Simulation summary

ωB97M-V//ωB97X-D3(BJ) predicts that gaseous Ti(OMe)3(SMe) (name: (methanethiolato)trimethoxotitanium) has a cation relaxation energy (E_relaxed − E_neutral geometry) of -0.52 eV.
ωB97M-V//ωB97X-D3(BJ) predicts that gaseous MoO(NMe2) (name: (dimethylamido)oxomolybdenum) has a cation relaxation energy (E_relaxed − E_neutral geometry) of -0.11 eV and an energy of the relaxed anion relative to the anion at the neutral geometry of -0.06 eV.
ωB97M-V//ωB97X-D3(BJ) predicts that gaseous Mg(allyl)2 (name: bis(allyl)magnesium) has a cation relaxation energy (E_relaxed − E_neutral geometry) of -0.48 eV.
ωB97M-V//ωB97X-D3(BJ) gives gaseous Sn(OAc)2 (name: bis(acetato)tin) a cation relaxation energy (E_relaxed − E_neutral geometry) of -0.52 eV.
ωB97M-V//ωB97X-D3(BJ) predicts that gaseous AsO2 (name: arsenic dioxide) (remark: spin-contaminated) has a cation relaxation energy (E_relaxed − E_neutral geometry) of -0.91 eV.
ωB97M-V//ωB97X-D3(BJ) gives gaseous IrH3 (name: iridium trihydride) a cation relaxation energy (E_relaxed − E_neutral geometry) of -0.34 eV and an energy of the relaxed anion relative to the anion at the neutral geometry of -0.46 eV.
ωB97M-V//ωB97X-D3(BJ) gives gaseous Mo(SiMe3)F5 (name: pentafluoro(trimethylsilyl)molybdenum) (remark: the neutral has a lower form) an E(cation//rearranged cation) − E(cation//neutral) of -3.47 eV.
ωB97M-V//ωB97X-D3(BJ) gives gaseous SeO(OH) (name: hydroxooxoselenium) a cation relaxation energy (E_relaxed − E_neutral geometry) of -0.25 eV and an energy of the relaxed anion relative to the anion at the neutral geometry of -0.32 eV.
ωB97M-V//ωB97X-D3(BJ) gives gaseous InH2(NHMe) (name: dihydrido(methylamido)indium) a cation relaxation energy (E_relaxed − E_neutral geometry) of -0.54 eV.
ωB97M-V//ωB97X-D3(BJ) predicts that gaseous AlMe(nPr) (name: methyl(propyl)aluminium) has a cation relaxation energy (E_relaxed − E_neutral geometry) of -0.96 eV and an energy of the relaxed anion relative to the anion at the neutral geometry of -0.35 eV.
ωB97M-V//ωB97X-D3(BJ) predicts that gaseous AlH2Br (name: bromodihydridoaluminium) has a cation relaxation energy (E_relaxed − E_neutral geometry) of -0.26 eV and an energy of the relaxed anion relative to the anion at the neutral geometry of -0.47 eV.
ωB97M-V//ωB97X-D3(BJ) gives gaseous Ta(OEt) (name: ethoxotantalum) (remark: a ground state's spin is unsure) a cation relaxation energy (E_relaxed − E_neutral geometry) of -0.09 eV.
ωB97M-V//ωB97X-D3(BJ) gives gaseous Hf(CH2Ph)Cl3 (name: (benzyl)trichlorohafnium) an E(cation//rearranged cation) − E(cation//neutral) of -1.00 eV and an energy of the relaxed, rearranged anion relative to the anion at the neutral geometry of -0.37 eV.
ωB97M-V//ωB97X-D3(BJ) gives gaseous OsCp2 (name: bis(cyclopentadienyl)osmium) a cation relaxation energy (E_relaxed − E_neutral geometry) of -0.16 eV.
ωB97M-V//ωB97X-D3(BJ) gives gaseous PI (name: phosphorus monoiodide) a cation relaxation energy (E_relaxed − E_neutral geometry) of -0.11 eV and an energy of the relaxed anion relative to the anion at the neutral geometry of -0.12 eV.
ωB97M-V//ωB97X-D3(BJ) predicts that gaseous BMeCl2 (name: dichloro(methyl)borane) has a cation relaxation energy (E_relaxed − E_neutral geometry) of -0.57 eV.